compound  system  functional  shortest scandium-copper distance [Å]  Sc solute Bader net charge [e]  additional expansion perpendicular to the boundary plane vs. the clean boundary [Å]
scandium at a Σ5 coincidence-site-lattice symmetric tilt boundary in fcc Cu, (310) plane and [001] tilt axis  substituted for Cu, areal solute concentration 2.47 atoms/nm²  r2SCAN  2.72  1.63  0.13